Computed values

| formula | case | theory | remark | mean energy of the majority-spin V d level in the conduction band relative to the VBM [eV] | bottom of the majority-spin vanadium d band within the conduction band above the valence-band edge [eV] | upper band edge of the majority-channel V d states in the conduction band relative to the VBM [eV] | occupancy of the majority-spin V d-like state in the CB [%] | V weight of the majority-spin V d level in the conduction band [%] |
|---|---|---|---|---|---|---|---|---|
| 2H-MoTe2 (space group P63/mmc) doped with 1.6×10²¹ cm⁻³ vanadium occupying 12.5% of the molybdenum sites | bulk layered material, ordered neutral dopants, lattice constants fixed at pristine r2SCAN+rVV10 values, SOC neglected | TASK on r²SCAN+rVV10 geometries | not checked against measurements; its carriers are neither clearly free nor bound; the valence band edge is ill-defined | 1.28 | 0.82 | 2.26 | 0.0 | 38 |